Simulation summary

interstitial H near the Ge(001)/HfO2 interface, 5.3 Å into the Ge from interface 2, lower (001) face of Ge against HfO2, bonded to 2 Ge at charge +1 and to 1 Ge at charge -1 | r²SCAN (remark: one site in one model; its depth differs with its charge; the same calculation in HSE06 missed its lab check) | effective U for charge state 0 -0.15 eV
interstitially incorporated H close to where the SiO2 film meets the 4H-SiC(1-100) substrate, distance to interface 2 = 5.6 Å, in a-SiO2, CN(O) = 1 at q = +1, CN(O) = 1 at q = -1 | HISS (remark: one site in one model; includes a wider rearrangement of the stack; its rebonding leaves an atom further out short of a bond; involves a charge that breaks a bond of the interface's own; the H stays a proton, with its electrons on the stack's own atoms; not converged with the cell's size; its depth differs with its charge; the same calculation in HSE06 missed its lab check) | effective U for charge state 0 -3.32 eV
silicon vacancy close to the Si(001)/HfSiO4 interface, 0.4 Å into the Si from interface 1, the upper (001) face of Si against HfSiO4, at a site bonded to 2 O + 2 Si | HISS (remark: one site in one model; includes a wider rearrangement of the stack; not converged with the cell's size; the same calculation in HSE06 missed its lab check) | effective U for charge state -1 -0.53 eV
oxygen interstitial close to the amorphous HfO2/amorphous Al2O3 interface, a-HfO2, 3.2 Å from interface 2, neighbours 1 Al + 1 Hf + 1 O at q = +2, 1 Al + 2 Hf at q = -2 | HISS (remark: one site in one model; its depth differs with its charge; the same calculation in HSE06 missed its lab check) | effective U for charge state -1 -1.06 eV